According to r²SCAN+rVV10 with HSE06 band edges, selenium-site antimony in AsBaSe3 (space group P21/c) (Wyckoff position 4e (0.36, 0.5, 0.27), at the chemical potential limit most favorable to the defect) (remark: further charges may be stable) has a formation energy ΔE_f with the Fermi level at the center of the bandgap of 2.20 eV.

According to r²SCAN with HSE06 band edges, nitrogen-site phosphorus in Cu3N (space group Pm-3m) (chemical potentials set by the host's decomposition products) has a formation energy ΔE_f with the Fermi level at the center of the bandgap of 2.35 eV.